## HfZr₂TiO₈ in Cm, -3.6% uniaxial strain along [100], other dimensions held
DFT (r2SCAN) results
strain-induced change in total energy: 13.09 meV atom⁻¹
uniaxial normal stress (compression negative): -8.198 GPa

## GeSiN₂O in Cm, +3% uniaxial strain along [010]
DFT (LDA) results
electron band mass: 0.58 mₑ

## GaBi₃Al₄O₁₂ in R3
DFT (r2SCAN) results
directionally averaged hole effective mass (harmonic mean): 2.708 mₑ

## TaNb2Ru9 in Cmmm, +0.8% biaxial strain in the (100) plane
PET-OMat-S (machine-learned potential) results
strain-induced change in total energy: 2.768 meV atom⁻¹
average in-plane normal stress (+ tensile, − compressive): 3.651 GPa

## laurite (RuS₂), at 6 GPa
B3LYP results
computed energy band gap: 2.17 eV
expt.: RuS2 (Pa-3) at ambient pressure: band gap = 1.4 eV

## In₆GaAlN₈ in P3m1, -1.5% biaxial strain in the (0001) plane
GFN1-xTB (tight binding) results
average volume per atom: 15.7 Å³/atom

## NbSiC2 in P3m1
SCAN results
computed energy band gap: 0.00 eV

## β-Ge₃N₄
optB88-vdW results
remark: doubtful: it includes the strain energy of another functional's geometry
ΔHf: -0.06 eV per atom
expt.: Ge3N4 (phase not stated): formation enthalpy = -65.3 kJ/mol (298 K)

## La₂WO₆ in I4̄2m
PBEsol+U results
remark: doubtful
directionally averaged hole effective mass (harmonic mean): 2.232 mₑ

## MnCoNi in P3m1, -3% biaxial strain in the (0001) plane
DFT (PBEsol) results
(0001) out-of-plane strain: 1.383 %

## Pd₂Au₃Cd₂Si₃ in P2/m
DFT (PBEsol) results
mean Cd-site bond distance (CN = 10): 2.918 Å

## AlCu₂InO₄ in P3̄m1
GW (G0W0@PBE) results
computed min. direct gap: 2.587 eV